gaseous InH(OtBu), name: (tert-butoxo)hydridoindium | binary-encounter-Bethe (BEB) theory on Hartree-Fock orbitals with an ωB97M-V threshold (remark: not checked against measurements) | total cross section for ionization by electron impact at 8 eV: 0.0490 Å² | total cross section for ionization by electron impact at 10 eV: 0.356 Å² | total cross section for ionization by electron impact at 12 eV: 0.789 Å² | total cross section for ionization by electron impact at 15 eV: 2.15 Å² | total cross section for ionization by electron impact at 20 eV: 5.60 Å² | total cross section for ionization by electron impact at 30 eV: 10.7 Å²